Task: estimate the r²SCAN+D3(BJ) result for PtAg₄ (No. 87).
Answer: ΔH_f -0.02 eV/atom

Task: estimate the r2SCAN result for the neutral point defect Nb_Zr in Zr₂NbPt₉ (No. 123) (simulation box of 24 atoms).
Answer: average outward displacement of the defect's nearest neighbors -0.017 Å and greatest distance moved by any host atom 0.026 Å

Q: What does WC give for RbIrTe₂ (No. 166)?
A: The m_e* is 0.21 mₑ.

Task: estimate the PBEsol+DMFT result for a neutral vanadium-on-Mo antisite defect (site 2 of 3) in Mo₃VS₅Se₃ (No. 156) (simulation box of 36 atoms).
Answer: largest local d moment surviving at long times in the paramagnet 0.513 μ_B and largest instantaneous d-electron local moment 1.841 μ_B

Q: What does PBEsol give for Fe substituting for Co (site 2 of 4) in Ru5Co7 (P-6m2) (14.3% Fe) (remark: doubtful)?
A: The N(E) within ~0.4 eV of E_F is 1.163 states/eV per atom, the near-E_F spin polarization is -14.26 %, the total magnetization of the cell is 8.252 μ_B and the max. atomic spin moment m_s is 2.413 μ_B.

Task: estimate the MS-PBEl result for the neutral point defect V_Mg in Mg₂ZrO₄ (No. 227) (simulation box of 28 atoms).
Answer: total magnetization of the cell 2 μ_B and max. atomic spin moment m_s 0.376 μ_B

Task: estimate the PBEsol result for the point defect C_Ga (site 2 of 2) in monoclinic digallium triselenide (substituted fraction x = 1/12).
Answer: total magnetization of the cell 1 μ_B and max. atomic spin moment m_s 0.385 μ_B

Task: estimate the PET-OMat-S (machine-learned potential) result for NaBeP (No. 129).
Answer: bulk elastic modulus 49 GPa

Task: estimate the PBEsol result for Sc₃ZnAl₃Ge₂ (No. 189).
Answer: N(E) within ~0.2 eV of E_F 0.514 states/eV per atom, VRH shear modulus G 60.02 GPa, polycrystalline Young's modulus (Hill) 148.8 GPa, C11 168.8 GPa, C12 64.31 GPa and C13 56.46 GPa

Q: What does PBEsol give for a thin (010)-oriented layer of Ca₆Pt₅Ag (film thickness ~7 Å, {110}-oriented with respect to the parent cubic axes, Sr in place of the outermost Ca) (remark: doubtful)?
A: The N(E) within ~0.2 eV of E_F is 0.230 states/eV per atom.

Q: What does PBEsol give for the point defect Bi_Sc in ScTe (scandium monotelluride) (No. 194) (substituted fraction x = 1/16)?
A: The substitutional energy is 3.57 eV.

Q: What does AM05 give for CaAuP(112̄0) (No. 194) (4.2 Å thick film)?
A: The electron affinity is 2.70 eV.

Q: What does r2SCAN give for TaFeGe (P-62m)?
A: The N(E) within ~0.2 eV of E_F is 0.710 states/eV per atom, the VRH shear modulus G is 106.3 GPa, the polycrystalline Young's modulus (Hill) is 277.3 GPa, the C11 is 362.2 GPa, the C12 is 161.3 GPa and the C13 is 181.9 GPa.

Q: What does LDA give for MgZn3Ag2F10 (Cm)?
A: The mixing enthalpy with respect to Cmcm Mg₂AgF₅ and Cmcm Zn₂AgF₅ is 0.096 meV atom⁻¹.

Q: What does HSE06 give for Y₉Al₃S₂O (No. 164)?
A: The ΔH_f is -1.07 eV/atom.

Q: What does HSE06 give for MgHf4InN2 (P-6m2)?
A: The theoretical E_g is 0.00 eV.

Task: estimate the PBEsol result for CoPtSe₄ (No. 10) (remark: doubtful: it includes the strain energy of another functional's geometry).
Answer: ΔH_f -0.38 eV/atom

Task: estimate the r2SCAN result for TiNi3Zn2 (P4/mmm).
Answer: N(E) within ~0.2 eV of E_F 0.620 states/eV per atom

Q: What does PBEsol give for the neutral point defect V_Si (site 3 of 7) in TaTi₇Si₇Ge (No. 6) (simulation box of 32 atoms)?
A: The average outward displacement of the defect's nearest neighbors is -0.012 Å and the greatest distance moved by any host atom is 0.055 Å.

Q: What does PBEsol give for AuSn3Sb (P21/c)?
A: The volume per atom is 26.7 Å3/atom.

Q: What does r2SCAN give for the point defect C_P (site 3 of 6) in In₅Al₂NP₆ (No. 1) (substituted fraction x = 1/12) (remark: doubtful)?
A: The substitutional energy is 2.88 eV.

Task: estimate the PBEsol result for ZrRh₅Al₄ (No. 123).
Answer: volume per atom 13.9 Å3/atom

Task: estimate the PBEsol result for a (100) film of TlInSe (about 11 Å thick (on the ordered crystal's own axes), with K for the outermost Tl).
Answer: electron affinity 2.02 eV

Task: estimate the r2SCAN result for Si substituting for P (site 2 of 2) in Na2CaP2O7 (P-1) (1 in 8).
Answer: total magnetization of the cell 1 μ_B and max. atomic spin moment m_s 0.347 μ_B